DFT results

r²SCAN gives CuMgMo2N2 (P6_3/mmc) an atomic volume of 11.3 A^3/atom.